DFT results

When tetragonal perovskite sodium metatantalate is calculated with DFT (PBEsol), the density is 7.012 g/cm³, the mean distance to the nearest neighbour is 2.086 Å, the lattice constant a is 5.491 Å, the lattice constant c is 3.958 Å and the shortest distance from Ta to another atom is 1.979 Å. Measurements on it find a = 5.508, c = 3.882 Å (tetragonal perovskite, powder, sol-gel, 50 nm crystallites, X-ray diffraction). Measurements on NaTaO3 (Pnma) find a density of 7.127 g/cm³ (single crystal). When rhombohedral Cd3Sn2SSe4 (R3m) is calculated with r2SCAN meta-GGA, the density is 4.938 g/cm³, the mean distance to the nearest neighbour is 2.688 Å, the lattice constant a is 4.258 Å, the lattice constant c is 59.26 Å and the mean distance from the Sn site to its 4 nearest neighbours is 2.925 Å. When trigonal Cr4Cd2CAs (P-3m1) is calculated with DFT (PBEsol) (remark: not the ground state; doubtful), the density is 8.173 g/cm³, the mean distance to the nearest neighbour is 2.349 Å, the lattice constant a is 2.858 Å, the lattice constant c is 14.93 Å and the mean distance from the Cd site to its 12 nearest neighbours is 2.854 Å. When monoclinic Ta2W5 (C2/m) is calculated with r2SCAN meta-GGA, the density is 18.48 g/cm³, the mean distance to the nearest neighbour is 2.758 Å, the lattice constant a is 9.624 Å, the lattice constant b is 4.528 Å, the lattice constant c is 5.312 Å and the β of the conventional cell is 95.90 °. We ran r2SCAN meta-GGA on Mg2Hg2S3Se (R-3m) and found that its density is 6.456 g/cm³, its mean distance to the nearest neighbour is 2.694 Å, its lattice constant a is 3.822 Å, its lattice constant c is 38.11 Å and its mean distance from the Hg site to its 6 nearest neighbours is 2.802 Å. We ran HSE06 hybrid DFT on monoclinic Cd3Mg3SSe5 (Cm) and found that its density is 4.286 g/cm³, its mean distance to the nearest neighbour is 2.566 Å, its lattice constant a is 22.07 Å, its lattice constant b is 4.256 Å, its lattice constant c is 6.904 Å and its β of the conventional cell is 90.01 °. We ran r2SCAN+D3(BJ) on TiSeHBr (R3m) and found that its density is 5.166 g/cm³, its mean distance to the nearest neighbour is 2.286 Å, its lattice constant a is 3.387 Å, its lattice constant c is 20.16 Å and its mean distance from the Ti site to its 3 nearest neighbours is 1.956 Å. We ran r2SCAN meta-GGA on hexagonal ordered Hf0.5Zr0.5CuGa (P-6m2) (25% unlike-species pairs, P-6m2 ordering) and found that its density is 9.127 g/cm³, its mean distance to the nearest neighbour is 2.560 Å, its lattice constant a is 4.202 Å and its lattice constant c is 25.51 Å. We ran r2SCAN meta-GGA on orthorhombic VNb6Au (Amm2) and found that its density is 9.657 g/cm³, its mean distance to the nearest neighbour is 2.779 Å, its lattice constant a is 3.331 Å, its lattice constant b is 9.165 Å, its lattice constant c is 9.071 Å and its mean distance from the V site to its 14 nearest neighbours is 2.985 Å. We ran HSE06+D3 on C6Cl6 (P21/c) and found that its density is 1.902 g/cm³, its mean distance to the nearest neighbour is 1.547 Å, its lattice constant a is 8.281 Å, its lattice constant b is 5.184 Å, its lattice constant c is 12.28 Å and its β of the conventional cell is 109.3 °. When PtCoNi6 (Pmm2) is calculated with DFT (PBEsol), the density is 11.37 g/cm³, the mean distance to the nearest neighbour is 2.451 Å, the lattice constant a is 4.074 Å, the lattice constant b is 5.024 Å, the lattice constant c is 4.327 Å and the mean distance from the Pt site to its 12 nearest neighbours is 2.524 Å. When Cu3Mg (Pm-3m) is calculated with DFT (PBEsol), the density is 6.922 g/cm³, the mean distance to the nearest neighbour is 2.632 Å, the lattice constant a is 3.722 Å and the mean distance from the Mg site to its 12 nearest neighbours is 2.632 Å. We ran HSE06 hybrid DFT on monoclinic Al2Ga4SbPAs4 (Cm) and found that its density is 4.633 g/cm³, its mean distance to the nearest neighbour is 2.440 Å, its lattice constant a is 7.010 Å, its lattice constant b is 12.14 Å, its lattice constant c is 7.008 Å and its β of the conventional cell is 109.4 °. We ran r2SCAN meta-GGA on trigonal LiAu2F6 (P321) and found that its density is 6.660 g/cm³, its mean distance to the nearest neighbour is 1.992 Å, its lattice constant a is 5.477 Å, its lattice constant c is 4.941 Å and its mean distance from the Au site to its 6 nearest neighbours is 2.160 Å. We ran r2SCAN meta-GGA on tetragonal PdCuGa2 (P4/mmm) and found that its density is 9.198 g/cm³ and its mean distance to the nearest neighbour is 2.622 Å. We ran r2SCAN meta-GGA on cubic CuIn4ScO8 (F-43m) and found that its density is 6.254 g/cm³, its mean distance to the nearest neighbour is 2.098 Å, its lattice constant a is 9.041 Å and its mean distance from the Sc site to its 4 nearest neighbours is 2.056 Å.